Simulation summary

At the r2SCAN+rVV10 level, monoclinic C16H9ClF3N3O2 (space group Pc) shows a calculated direct gap Eg^dir of 3.21 eV. At the HSE06 hybrid DFT level, rock-salt MgS (space group Fm-3m) shows a calculated direct gap Eg^dir of 4.83 eV and a calculated band gap with SOC of 3.77 eV. At the HSE06 hybrid DFT level, BaAg2GeTe3Se (space group P1) shows a calculated direct gap Eg^dir of 0.21 eV, a calculated band gap with SOC of 0.26 eV and a calculated direct band gap with SOC of 0.26 eV. According to HSE06 hybrid DFT, triclinic C9H8F7NSi (space group P-1) has a calculated direct gap Eg^dir of 3.97 eV and a calculated band gap with SOC of 3.88 eV.